First-principles data

Sn2GaY6 (10-10) (P-62m) (d_slab = 21.3 Å) was studied in DFT-r2SCAN, where its mean nearest-neighbour (NN) spacing equals 3.086 Å, its slab thickness d between the centres of the outermost atoms equals 19.62 Å and its smallest interatomic separation equals 2.980 Å.
The (10-10) surface of Ca2CdO3 (P-3m1) (5.9 Å film) was studied in DFT-HSE06, where its mean nearest-neighbour (NN) spacing equals 2.172 Å, its slab thickness d between the centres of the outermost atoms equals 5.424 Å and its smallest interatomic separation equals 2.119 Å.
PtGdSi (110) (I41md) (d_slab = 7.2 Å) was studied in DFT-PBEsol, where its mean nearest-neighbour (NN) spacing equals 2.547 Å, its slab thickness d between the centres of the outermost atoms equals 5.737 Å and its smallest interatomic separation equals 2.325 Å.
Within DFT-PBEsol, a slab cut parallel to the (100) plane of Zn2LaMg2 (ca. 9 Å thick, in the ordered crystal's own setting, outermost La sites occupied by Y) is found to have a mean nearest-neighbour (NN) spacing of 2.702 Å, a geometric thickness (center to center of the outermost atoms) of 6.434 Å and a dNN between a substituted site and the rest of the film of 2.958 Å.
RhYPO (100) (P4/nmm) (d_slab = 5.9 Å) was studied in DFT-r2SCAN, where its mean nearest-neighbour (NN) spacing equals 2.215 Å, its slab thickness d between the centres of the outermost atoms equals 4.186 Å and its smallest interatomic separation equals 2.158 Å.
Within DFT-r2SCAN, the (100) surface of Zr2PtSi2 (P4/mbm) (6.3 Å film) is found to have a mean nearest-neighbour (NN) spacing of 2.563 Å, a slab thickness d between the centres of the outermost atoms of 5.255 Å and a smallest interatomic separation of 2.408 Å.
The (11-20) surface of Ge2SeTe (R3m) (8.2 Å film) was studied in DFT-HSE06, where its mean nearest-neighbour (NN) spacing equals 2.629 Å, its slab thickness d between the centres of the outermost atoms equals 6.335 Å and its smallest interatomic separation equals 2.493 Å.
Within DFT-r2SCAN, SnPd8 (110) (I4/mmm) (d_slab = 17.6 Å) is found to have a mean nearest-neighbour (NN) spacing of 2.770 Å, a slab thickness d between the centres of the outermost atoms of 15.74 Å and a smallest interatomic separation of 2.744 Å.
Co4Fe2CGe2 (101) (I4/mmm) (d_slab = 8.3 Å) was studied in DFT-PBEsol, where its mean nearest-neighbour (NN) spacing equals 1.982 Å, its slab thickness d between the centres of the outermost atoms equals 6.604 Å and its smallest interatomic separation equals 1.837 Å.
CoLa2Ba (10-10) (P-3m1) (d_slab = 10.5 Å) was studied in DFT-r2SCAN, where its mean nearest-neighbour (NN) spacing equals 2.832 Å, its slab thickness d between the centres of the outermost atoms equals 9.786 Å and its smallest interatomic separation equals 2.532 Å.
The (11-20) surface of TiVN (P3m1) (8.7 Å film) was studied in DFT-PBEsol, where its mean nearest-neighbour (NN) spacing equals 1.959 Å, its slab thickness d between the centres of the outermost atoms equals 7.240 Å and its smallest interatomic separation equals 1.863 Å.
The (11-20) surface of BaSrPdGa (R3m) (4.4 Å film) was studied in DFT-r2SCAN, where its mean nearest-neighbour (NN) spacing equals 2.772 Å, its slab thickness d between the centres of the outermost atoms equals 2.579 Å and its smallest interatomic separation equals 2.447 Å.
SnAg2Te3 (100) (Cmc21) (d_slab = 6.7 Å) was studied in DFT-HSE06, where its mean nearest-neighbour (NN) spacing equals 2.738 Å, its slab thickness d between the centres of the outermost atoms equals 4.775 Å and its smallest interatomic separation equals 2.716 Å.
Nb2TaC3 (100) (P4/nmm) (d_slab = 9.4 Å) was studied in DFT-r2SCAN, where its mean nearest-neighbour (NN) spacing equals 2.163 Å, its slab thickness d between the centres of the outermost atoms equals 7.945 Å and its smallest interatomic separation equals 2.088 Å.
AlCu2Pd (110) (F-43m) (d_slab = 8.3 Å) was studied in DFT-r2SCAN, where its mean nearest-neighbour (NN) spacing equals 2.521 Å, its slab thickness d between the centres of the outermost atoms equals 6.286 Å and its smallest interatomic separation equals 2.499 Å.
PdBaO3 (100) (C2/m) (d_slab = 4.9 Å) was studied in DFT-HSE06, where its mean nearest-neighbour (NN) spacing equals 2.125 Å, its slab thickness d between the centres of the outermost atoms equals 2.998 Å and its smallest interatomic separation equals 2.000 Å.
Within r²SCAN+rVV10, a sheet of Cr2PdTe6 (P-31m) (1 layer) is found to have a mean nearest-neighbour (NN) spacing of 2.697 Å, a geometric thickness (center to center of the outermost atoms) of 3.307 Å and an a of 6.404 Å.
Within DFT-r2SCAN, Sn3Sb2As (100) (I4/mmm) (d_slab = 8.5 Å) is found to have a mean nearest-neighbour (NN) spacing of 2.868 Å, a slab thickness d between the centres of the outermost atoms of 7.238 Å and a smallest interatomic separation of 2.706 Å.
Within DFT-r2SCAN, ScY2Mg3 (110) (P4/mmm) (d_slab = 7.8 Å) is found to have a mean nearest-neighbour (NN) spacing of 3.159 Å, a slab thickness d between the centres of the outermost atoms of 5.267 Å and a smallest interatomic separation of 3.005 Å.
Within DFT-r2SCAN, GaTi3 (111) (Pm-3m) (d_slab = 11.5 Å) is found to have a mean nearest-neighbour (NN) spacing of 2.787 Å, a slab thickness d between the centres of the outermost atoms of 9.340 Å and a smallest interatomic separation of 2.756 Å.
Within DFT-PBEsol, GaMnTiC (10-10) (P63mc) (d_slab = 12.8 Å) is found to have a mean nearest-neighbour (NN) spacing of 2.104 Å, a slab thickness d between the centres of the outermost atoms of 11.97 Å and a smallest interatomic separation of 1.891 Å.
GaTi2C (11-20) (R3m) (d_slab = 6.1 Å) was studied in DFT-r2SCAN, where its mean nearest-neighbour (NN) spacing equals 2.168 Å, its slab thickness d between the centres of the outermost atoms equals 4.505 Å and its smallest interatomic separation equals 1.980 Å.
Within DFT-r2SCAN, the (100) surface of Cu8GaAl2 (P-1) (10.6 Å film) is found to have a mean nearest-neighbour (NN) spacing of 2.483 Å, a slab thickness d between the centres of the outermost atoms of 9.833 Å and a smallest interatomic separation of 2.389 Å.
ordered Cd0.5Hg0.5S (110) (I-42d) (d_slab = 6.2 Å) was studied in DFT-HSE06, where its mean nearest-neighbour (NN) spacing equals 2.470 Å, its slab thickness d between the centres of the outermost atoms equals 4.433 Å and its smallest interatomic separation equals 2.433 Å.
Within DFT-r2SCAN, Pd3Ca2 (101) (P4/mbm) (d_slab = 10.7 Å) is found to have a mean nearest-neighbour (NN) spacing of 2.723 Å, a slab thickness d between the centres of the outermost atoms of 9.269 Å and a smallest interatomic separation of 2.638 Å.
Within DFT-PBEsol, Mn4HfAs2 (100) (P42/mnm) (d_slab = 3.5 Å) (remark: doubtful) is found to have a mean nearest-neighbour (NN) spacing of 2.454 Å, a slab thickness d between the centres of the outermost atoms of 2.970 Å and a smallest interatomic separation of 2.319 Å.
Within DFT-r2SCAN, D024 Pt3Ti (0001) (d_slab = 6.7 Å) is found to have a mean nearest-neighbour (NN) spacing of 2.702 Å, a slab thickness d between the centres of the outermost atoms of 4.467 Å and a smallest interatomic separation of 2.696 Å.
The (100) surface of Ir3Zn7 (C2/m) (6.7 Å film) was studied in DFT-r2SCAN, where its mean nearest-neighbour (NN) spacing equals 2.532 Å, its slab thickness d between the centres of the outermost atoms equals 5.486 Å and its smallest interatomic separation equals 2.403 Å.
Within DFT-r2SCAN, In2HgCu2S5 (010) (Cm) (d_slab = 3.9 Å) is found to have a mean nearest-neighbour (NN) spacing of 2.291 Å, a slab thickness d between the centres of the outermost atoms of 3.094 Å and a smallest interatomic separation of 2.232 Å.
A freestanding sheet of PbInClI2 (Cmcm) (3-layer slab) was studied in r²SCAN+rVV10, where its mean nearest-neighbour (NN) spacing equals 3.065 Å, its geometric thickness (center to center of the outermost atoms) equals 21.01 Å and its mean spacing of neighbouring layers equals 7.470 Å.
Mg2Ba3 (101) (P4/mmm) (d_slab = 8.4 Å) was studied in DFT-r2SCAN, where its mean nearest-neighbour (NN) spacing equals 3.662 Å, its slab thickness d between the centres of the outermost atoms equals 7.756 Å and its smallest interatomic separation equals 3.210 Å.
Within DFT-r2SCAN, NiFe4 (10-11) (R-3m) (d_slab = 8.4 Å) is found to have a mean nearest-neighbour (NN) spacing of 2.456 Å, a slab thickness d between the centres of the outermost atoms of 7.992 Å and a smallest interatomic separation of 2.420 Å.